Computed values

At the r2SCAN+rVV10 level, In$_{2}$SrAsP (#164) shows a bulk elastic modulus of 56 GPa.

At the r2SCAN+U level, TiNiCu$_{2}$O$_{4}$ (#12) shows a bulk elastic modulus of 151 GPa.